DFT results

r2SCAN+rVV10 gives the band of the bend of OH bonded to Si (mixed with the Si-O stretch of OH bonded to Si; 3 modes per cell) at the reacting site after the step O-H* + O-HfCl3* → (O)2HfCl2* + HCl (earlier: HfCl4 binds at O-H and loses Cl as HCl) on a-SiO₂ terminated by OH at an areal density of 4.1 nm⁻² (cell covering 1.5 square nanometres) (remark: such values missed their lab check in r2SCAN+rVV10; one small patch, and a learned potential made the glass; the product may have lower forms; less sure, as it couples to atoms that were held) a harmonic wavenumber of the band's lowest mode of 856 cm-1, a harmonic wavenumber of the band's highest mode of 898 cm-1, a harmonic wavenumber (as seen by a field normal to the surface) of 867 cm-1 and a harmonic wavenumber (as seen by a field parallel to the surface) of 883 cm-1. r2SCAN+rVV10 gives the band of the Ge-H stretch of GeH bonded to Ge and two Si (2 modes per cell) at the reacting site before the step BH3(g) + H* → BH2* + H2(g) (at a surface Ge atom next to Ge) on hydrogen-covered 2×1 silicon (001) surface (cell covering 2.4 square nanometres) a harmonic wavenumber of the band's lowest mode of 2071 cm-1, a harmonic wavenumber of the band's highest mode of 2077 cm-1, a harmonic wavenumber (as seen by a field normal to the surface) of 2077 cm-1 and a harmonic wavenumber (as seen by a field parallel to the surface) of 2071 cm-1.